Crystal & Case & Method & Remark & Result \\
\hline
amorphous In-Ga mixed oxide with a molar In-to-Ga ratio of 1:2 & O atom (of a hydroxyl; neighbours Ga at 1.88 Å (which has 4 O), Ga at 1.91 Å (5 O); H at 0.984 Å; 0.98 Å from the defect) at interstitial H (charge +1; as a hydroxyl; nearest metals Ga at 2.6 Å, Ga at 2.6 Å, Ga at 2.7 Å, Ga at 3.1 Å and In at 3.3 Å) & HSE06 on r2SCAN geometries & such values missed their lab check; a learned potential made the glass; includes a lasting rearrangement of the glass; the sign means little, as η is near 1 & quadrupole coupling C_Q of ¹⁷O 6.61 MHz; field-gradient asymmetry η 0.83 \\
non-crystalline In–Ga–Zn oxide with [In]:[Ga]:[Zn] = 2:1:3 & O atom (bonded to 1 In and 3 Zn; 3.17 Å from the defect) at an O vacancy holding two H (charge 0; as two H on metals; the missing O was bonded to 3 In and 1 Zn; nearest metals In at 2.0 Å, In at 2.1 Å, Zn at 2.5 Å, In at 2.6 Å and Zn at 3.2 Å) & HSE06 on r2SCAN geometries & such values missed their lab check; a learned potential made the glass & quadrupole coupling C_Q of ¹⁷O -2.67 MHz \\
non-crystalline In–Ga–Zn oxide with [In]:[Ga]:[Zn] = 5:1:6 & O atom (neighbours Zn at 1.87 Å (which has 4 O), In at 2.04 Å (5 O), In at 2.16 Å (6 O); 2.88 Å from the defect) at an O vacancy holding one H (charge -1; as H on metal; the missing O was bonded to 3 In and 1 Ga; nearest metals In at 2.2 Å, In at 2.6 Å, Ga at 2.7 Å, In at 2.8 Å and In at 3.3 Å) & LAK on r2SCAN geometries & such values missed their lab check; a learned potential made the glass; it may ionize in a larger cell; metals trap two of the electrons, and in HSE06 such forms are almost never as stable as charge +1; the sign means little, as η is near 1 & quadrupole coupling C_Q of ¹⁷O 3.11 MHz; field-gradient asymmetry η 0.97 \\
amorphous In-Ga-Zn oxide (In:Ga:Zn = 2:1:1) & O atom (bonded to 2 In and 1 Ga; 2.05 Å from the defect) at interstitial H (charge -1; as a hydroxyl; nearest metals Zn at 2.4 Å, Zn at 2.4 Å, Ga at 2.8 Å, In at 2.9 Å and Ga at 3.0 Å) & r2SCAN & such values missed their lab check; a learned potential made the glass; it may ionize in a larger cell; metals trap two of the electrons, and in HSE06 such forms are almost never as stable as charge +1 & quadrupole coupling C_Q of ¹⁷O 3.71 MHz; field-gradient asymmetry η 0.20 \\
amorphous In-Ga mixed oxide with a molar In-to-Ga ratio of 1:5 & O atom (bonded to 4 Ga at 1.89 to 2.28 Å), pristine structure from quench run 4 & LAK on r2SCAN geometries & such values missed their lab check; a learned potential made the glass & quadrupole coupling C_Q of ¹⁷O -3.17 MHz \\
non-crystalline In–Ga–Zn oxide with [In]:[Ga]:[Zn] = 1:3:6 & O atom (bonded to 3 Zn; 3.17 Å from the defect) at interstitial H (charge +1; as a hydroxyl; nearest metals Ga at 2.5 Å, Zn at 2.6 Å, In at 3.0 Å, Zn at 3.0 Å and Zn at 3.1 Å) & r2SCAN & such values missed their lab check; a learned potential made the glass; the sign means little, as η is near 1 & quadrupole coupling C_Q of ¹⁷O 1.98 MHz; field-gradient asymmetry η 0.94 \\
amorphous In-Ga oxide (In:Ga = 2:1) & O atom (bonded to 3 In; 1.86 Å from the defect) at interstitial H (charge +1; as a hydroxyl; nearest metals Ga at 2.5 Å, In at 2.7 Å, In at 2.8 Å, Ga at 3.1 Å and In at 3.1 Å) & HSE06 on r2SCAN geometries & such values missed their lab check; a learned potential made the glass; includes a lasting rearrangement of the glass & quadrupole coupling C_Q of ¹⁷O 3.06 MHz \\
non-crystalline In–Ga–Zn oxide with [In]:[Ga]:[Zn] = 4:1:1 & O atom (bonded to 3 In; 2.63 Å from the defect) at interstitial H (charge -1; as H on metal; nearest metals In at 1.9 Å, In at 2.0 Å, In at 2.7 Å, In at 2.9 Å and In at 3.5 Å) & LAK on r2SCAN geometries & such values missed their lab check; a learned potential made the glass; usually not the lowest form at this charge & quadrupole coupling C_Q of ¹⁷O 3.52 MHz \\
amorphous In-Zn oxide (In:Zn = 1:3) & O atom (bonded to 1 In and 3 Zn; 3.79 Å from the defect) at two interstitial H from a split H2 (charge 0; as one H on metal and a hydroxyl; the metals nearest to either H are Zn at 1.6 Å, Zn at 2.3 Å, Zn at 2.4 Å, Zn at 2.4 Å and Zn at 2.6 Å) & r2SCAN & such values missed their lab check; a learned potential made the glass & quadrupole coupling C_Q of ¹⁷O 0.82 MHz; field-gradient asymmetry η 0.26 \\
non-crystalline In–Ga–Zn oxide with [In]:[Ga]:[Zn] = 1:4:1 & O atom (bonded to 2 In and 1 Ga; to 2 In, 1 Ga and 1 Zn without the defect; 3.21 Å from the defect) at an O vacancy (charge +2; the missing O was bonded to 2 Ga and 1 Zn; nearest metals Ga at 2.2 Å, Zn at 2.5 Å, Ga at 2.9 Å, Ga at 3.0 Å and Ga at 3.2 Å) & LAK on r2SCAN geometries & such values missed their lab check; a learned potential made the glass; includes a lasting rearrangement of the glass & quadrupole coupling C_Q of ¹⁷O 3.51 MHz \\
amorphous In-Zn mixed oxide with a molar In-to-Zn ratio of 5:1 & O atom (bonded to 4 In at 2.05 to 2.20 Å), pristine structure from quench run 5 & r2SCAN with semicore states & such values missed their lab check; a learned potential made the glass & quadrupole coupling C_Q of ¹⁷O 2.81 MHz \\
amorphous Ga$_{2}$O$_{3}$ & O atom (bonded to 3 Ga; 2.75 Å from the defect) at an O vacancy (charge +2; the missing O was bonded to 3 Ga; nearest metals Ga at 1.8 Å, Ga at 2.5 Å, Ga at 2.5 Å, Ga at 2.5 Å and Ga at 3.1 Å) & r2SCAN & such values missed their lab check; a learned potential made the glass; includes a lasting rearrangement of the glass & quadrupole coupling C_Q of ¹⁷O 5.95 MHz; field-gradient asymmetry η 0.86 \\
amorphous Ga-Zn mixed oxide with a molar Ga-to-Zn ratio of 1:1 & O atom (bonded to 2 Ga and 1 Zn; 3.04 Å from the defect) at an O vacancy holding one H (charge -1; as H on metal; the missing O was bonded to 2 Ga and 1 Zn; nearest metals Ga at 1.4 Å, Ga at 2.0 Å, Zn at 2.0 Å, Ga at 3.3 Å and Ga at 3.5 Å) & r2SCAN & such values missed their lab check; a learned potential made the glass; metals trap two of the electrons; includes a lasting rearrangement of the glass & quadrupole coupling C_Q of ¹⁷O 5.42 MHz; field-gradient asymmetry η 0.47 \\
amorphous Ga-Zn mixed oxide with a molar Ga-to-Zn ratio of 5:1 & O atom (bonded to 2 Ga and 1 Zn; 2.86 Å from the defect) at an O vacancy with one H 2.9 Å away (charge -1; as H on metal; the missing O was bonded to 3 Ga; the metals nearest to the vacant site are Ga at 1.6 Å, Ga at 1.6 Å, Ga at 2.1 Å, Ga at 3.4 Å and Ga at 3.4 Å) & LAK on r2SCAN geometries & such values missed their lab check; a learned potential made the glass; metals trap two of the electrons & quadrupole coupling C_Q of ¹⁷O 5.19 MHz \\
non-crystalline In–Ga–Zn oxide with [In]:[Ga]:[Zn] = 2:3:1 & O atom (bonded to 1 In, 1 Ga and 1 Zn at 1.78 to 2.09 Å), pristine structure from quench run 8 & LAK on r2SCAN geometries & such values missed their lab check; a learned potential made the glass & quadrupole coupling C_Q of ¹⁷O 3.84 MHz \\
amorphous In-Ga mixed oxide with a molar In-to-Ga ratio of 1:1 & O atom (bonded to 3 Ga; 1.52 Å from the defect) at an O vacancy (charge +2; the missing O was bonded to 1 In and 2 Ga; nearest metals Ga at 1.7 Å, Ga at 1.8 Å, In at 2.1 Å, Ga at 2.9 Å and Ga at 3.2 Å) & HSE06 on r2SCAN geometries & such values missed their lab check; a learned potential made the glass; includes a lasting rearrangement of the glass & quadrupole coupling C_Q of ¹⁷O 4.85 MHz \\
amorphous In-Ga-Zn oxide (In:Ga:Zn = 1:1:4) & O atom (of a hydroxyl; neighbours Zn at 1.99 Å (which has 4 O), In at 2.17 Å (6 O), Ga at 2.27 Å (5 O); H at 0.982 Å; 0.98 Å from the defect) at interstitial H (charge +1; as a hydroxyl; nearest metals Zn at 2.3 Å, Ga at 2.6 Å, Ga at 2.7 Å, In at 2.9 Å and Zn at 2.9 Å) & HSE06 on r2SCAN geometries & such values missed their lab check; a learned potential made the glass & quadrupole coupling C_Q of ¹⁷O -5.05 MHz; field-gradient asymmetry η 0.51 \\
amorphous In-Zn mixed oxide with a molar In-to-Zn ratio of 2:1 & O atom (bonded to 2 In and 2 Zn; to 3 In and 2 Zn without the defect; 2.59 Å from the defect) at interstitial H (charge -1; as H on metal; nearest metals In at 1.9 Å, In at 1.9 Å, In at 2.5 Å, In at 3.1 Å and In at 3.4 Å) & HSE06 on r2SCAN geometries & such values missed their lab check; a learned potential made the glass; the structure isn't a minimum in HSE06; usually not the lowest form at this charge; includes a lasting rearrangement of the glass & quadrupole coupling C_Q of ¹⁷O 3.17 MHz \\
amorphous Ga-Zn mixed oxide with a molar Ga-to-Zn ratio of 2:1 & O atom (bonded to 2 Ga and 1 Zn; 3.51 Å from the defect) at interstitial H (charge +1; as a hydroxyl; nearest metals Zn at 2.3 Å, Ga at 2.4 Å, Ga at 2.9 Å, Zn at 3.0 Å and Ga at 3.1 Å) & LAK on r2SCAN geometries & such values missed their lab check; a learned potential made the glass; includes a lasting rearrangement of the glass & quadrupole coupling C_Q of ¹⁷O 4.93 MHz \\
non-crystalline In–Ga–Zn oxide with [In]:[Ga]:[Zn] = 3:1:1 & O atom (bonded to 2 In and 1 Ga; 2.68 Å from the defect) at interstitial H (charge -1; as H on metal; nearest metals Zn at 1.6 Å, In at 2.0 Å, In at 2.7 Å, Ga at 3.1 Å and In at 3.4 Å) & HSE06 on r2SCAN geometries & such values missed their lab check; a learned potential made the glass; usually not the lowest form at this charge & quadrupole coupling C_Q of ¹⁷O 3.36 MHz \\
non-crystalline In–Ga–Zn oxide with [In]:[Ga]:[Zn] = 3:2:1 & O atom (bonded to 1 In, 1 Ga and 2 Zn; 2.83 Å from the defect) at interstitial H (charge +1; as a hydroxyl; nearest metals Ga at 2.4 Å, Zn at 2.5 Å, Ga at 2.8 Å, Zn at 2.9 Å and Ga at 3.1 Å) & HSE06 on r2SCAN geometries & such values missed their lab check; a learned potential made the glass & quadrupole coupling C_Q of ¹⁷O 1.51 MHz \\
amorphous In-Zn oxide (In:Zn = 1:1) & O atom (bonded to 1 In and 3 Zn; 3.58 Å from the defect) at an O vacancy holding one H (charge -1; as H on metal; the missing O was bonded to 1 In and 2 Zn; nearest metals Zn at 1.7 Å, Zn at 1.9 Å, In at 2.1 Å, Zn at 3.3 Å and Zn at 3.5 Å) & LAK on r2SCAN geometries & such values missed their lab check; a learned potential made the glass; it may ionize in a larger cell; metals trap two of the electrons, and in HSE06 such forms are almost never as stable as charge +1 & quadrupole coupling C_Q of ¹⁷O -2.56 MHz \\
non-crystalline In–Ga–Zn oxide with [In]:[Ga]:[Zn] = 10:1:1 & O atom (bonded to 3 In and 1 Zn; 3.45 Å from the defect) at an O vacancy holding one H (charge +1; as H on metal; the missing O was bonded to 2 In and 1 Ga; nearest metals In at 1.8 Å, In at 2.2 Å, Ga at 2.8 Å, In at 3.2 Å and In at 3.6 Å) & LAK on r2SCAN geometries & such values missed their lab check; a learned potential made the glass & quadrupole coupling C_Q of ¹⁷O -4.37 MHz \\
non-crystalline In–Ga–Zn oxide with [In]:[Ga]:[Zn] = 5:1:3 & O atom (neighbours Zn at 1.88 Å (which has 3 O), Zn at 2.05 Å (5 O), In at 2.07 Å (4 O); H at 2.26 Å; 2.26 Å from the defect) at an O vacancy with one H 3.8 Å away (charge -1; as H on metal; the missing O was bonded to 1 Ga and 2 Zn; the metals nearest to the vacant site are In at 1.6 Å, In at 1.8 Å, Zn at 1.9 Å, Zn at 3.5 Å and In at 3.6 Å) & HSE06 on r2SCAN geometries & such values missed their lab check; a learned potential made the glass; it may ionize in a larger cell; metals trap two of the electrons, and in HSE06 such forms are almost never as stable as charge +1 & quadrupole coupling C_Q of ¹⁷O 5.03 MHz; field-gradient asymmetry η 0.54 \\